Simulation summary

With r2SCAN, we obtain for LaRh₂P₂ in P4/nmm, No. 129 (element: Rh) an average Rh 3d5/2 screening shift of 0.24 eV.
With r2SCAN, we obtain for Rh2P in Fm-3m (element: Rh) an average Rh 3d5/2 screening shift of 0.33 eV.
Calculations on NdRh₃P in P4mm, No. 99 with r2SCAN yield an average Rh 3d5/2 screening shift of 0.33 eV.
Calculations on B2 rhodium aluminide in Pm-3m, No. 221 (element: Rh) with r2SCAN yield an average Rh 3d5/2 screening shift of 0.38 eV.
Calculations on BaRh₂B₂ in I4/mmm, No. 139 (element: Rh) with r2SCAN yield an average Rh 3d5/2 screening shift of 0.50 eV.
With r2SCAN, we obtain for La₃Rh₂P in Cmmm, No. 65 (element: Rh) an average Rh 3d5/2 screening shift of 0.43 eV.